Calculated properties

[diffusion Monte Carlo on cohesion (with LDA's fixed nodes)] hexagonal AsF5 [#194]: atomisation energy per atom calculated with diffusion QMC = 3.45 eV atom⁻¹
[diffusion Monte Carlo on cohesion (with LDA's fixed nodes)] triclinic C5H4O3N2S2 [#2]: atomisation energy per atom calculated with diffusion QMC = 4.80 eV atom⁻¹
[diffusion Monte Carlo on cohesion (with LDA's fixed nodes)] Mg3Be4P4S [R-3m]: atomisation energy per atom calculated with diffusion QMC = 3.64 eV atom⁻¹
[diffusion Monte Carlo on cohesion (with LDA's fixed nodes)] orthorhombic B6As [#64]: atomisation energy per atom calculated with diffusion QMC = 5.80 eV atom⁻¹
[diffusion Monte Carlo on cohesion (with LDA's fixed nodes)] cubic Rb4SiCl3 [#217]: atomisation energy per atom calculated with diffusion QMC = 3.21 eV atom⁻¹
[diffusion Monte Carlo on cohesion (with LDA's fixed nodes)] rhombohedral Ca3AsP [#161]: atomisation energy per atom calculated with diffusion QMC = 3.56 eV atom⁻¹
[diffusion Monte Carlo on cohesion (with LDA's fixed nodes)] Y3O3TeCl [R3m]: atomisation energy per atom calculated with diffusion QMC = 6.48 eV atom⁻¹
[diffusion Monte Carlo on cohesion (with LDA's fixed nodes)] triclinic SbB2O3F3 [#2]: atomisation energy per atom calculated with diffusion QMC = 5.38 eV atom⁻¹
[diffusion Monte Carlo on cohesion (with LDA's fixed nodes)] monoclinic Na2BaMgI6 [#4]: atomisation energy per atom calculated with diffusion QMC = 2.96 eV atom⁻¹
[diffusion Monte Carlo on cohesion (with LDA's fixed nodes)] cubic LiI [#225]: atomisation energy per atom calculated with diffusion QMC = 2.92 eV atom⁻¹ [measured: cohesive energy = 544 kJ/mol (sum over several changes of state)]
[diffusion Monte Carlo on cohesion (with LDA's fixed nodes)] Al(AsF6)F2 [P-1]: atomisation energy per atom calculated with diffusion QMC = 4.25 eV atom⁻¹
[diffusion Monte Carlo on cohesion (with LDA's fixed nodes)] orthorhombic Cs2KLi2I5 [#62]: atomisation energy per atom calculated with diffusion QMC = 2.86 eV atom⁻¹